DFT results

| compound | symmetry | theory | result |
|---|---|---|---|
| ordered Ta₀.₅Nb₀.₅O₂ | Cmmm | r²SCAN | states at Fermi level with spin-orbit coupling 0.45 per eV per atom; cohesive energy with spin-orbit coupling 6.99 eV/atom |
| Ag₅Sb₄ | I4/mmm | r²SCAN | interband ε2 (0.5 eV) 57; interband ε2 (0.75 eV) 49; interband ε2 (1 eV) 50; interband ε2 (1.25 eV) 41; interband ε2 (1.5 eV) 32; interband ε2 (2 eV) 22 |
| EuCr₂B₆ | Immm | r²SCAN | nearest neighbours (B–B) 1.77 Å; nearest neighbours (Cr–B) 2.12 Å; nearest neighbours (Eu–B) 2.83 Å |
| MgSn₅ | C2/m | r²SCAN | mean Bader charge (Mg) 1.42 e; mean Bader charge (Sn) -0.28 e |
| Zr₃Fe₇B₂ | R-3m | r²SCAN | states at the Fermi level per eV per atom of its element (Zr 4d) 0.68; states at the Fermi level per eV per atom of its element (Fe 3d) 0.73; states at the Fermi level per eV per atom of its element (B 2p) 0.24 |
| ordered Cs₀.₅Rb₀.₅InCl₂ | P2/m | r2SCAN+rVV10 shifted to the HSE06 gap | onset of direct absorption at 1 per μm 3.98 eV; calculated onset above band gap 0.69 eV; onset of direct absorption at 10 per μm 4.34 eV; direct absorption at 589 nm 0.00 per μm; efficiency of an ideal solar cell 0.5 μm thick by direct absorption 0.3 % |
| GeP₇ | P2₁/c | r²SCAN | electron density of states mass 1.8 m_e; effective density of conduction states at 300 K 6.2e+19 per cm³; distance to the next conduction band 0.00 eV; hole mass 0.60 m_e; hole density of states mass 0.75 m_e; effective density of valence states at 300 K 1.6e+19 per cm³ |
| Cs₃BaGe₂Cl₉ | P-3m1 | r2SCAN+rVV10 | formation energy -1.92 eV/atom |